Formula	Space group	Case	Functional	Remark	Solute-vacancy binding energy (positive if they attract) [eV]
OsAl intermetallic	Pm3̄m, cubic	vacancy-mediated migration of Fe, on the Al sublattice, in a pair with one Al vacancy	PBEsol on r2SCAN geometries	not checked against measurements; in the lowest pair an atom of Os has filled the Al vacancy and left its own site empty	0.01
PtAl2	Fm-3m	Zn migration by the vacancy mechanism, on Al's site, paired with a vacancy of Al	PBEsol on r2SCAN geometries	not checked against measurements	0.00
TiSi	Pnma	Sn migration by the vacancy mechanism, on Si's site, paired with a vacancy of Si, axes b < c < a	r²SCAN	not checked against measurements	0.62
VN	P-6m2	Ca migration by the vacancy mechanism, on V's site, paired with a vacancy of V	PBEsol on r2SCAN geometries	not checked against measurements; a structure wasn't relaxed in its final electronic state	0.85